{"compound": "surface-fluorinated monoclinic HfO₂(001) bearing 7.6 bridging fluorine atoms per square nanometer", "system": "surface Hf atom (bonded to 4 O and 2 F, and to O of the adsorbate; 1.0 Å below the adsorbate-free surface's top heavy atom) beside intact adsorbed H2O2, coverage 0.95 × 10¹⁴ cm⁻²", "method": "PBEsol ΔSCF on r²SCAN+rVV10 geometries", "remark": "its lab check passed, but had no case like this; one of several forms of this termination; the surface is metastable, as it has a lower form; its calibration, in a metal, may not carry over; less sure for a transition metal in a compound", "binding energy Eb of the hafnium 4f7/2 level with respect to the vacuum level of the surface without adsorbates (calibrated to one measured line) [eV]": 22.35}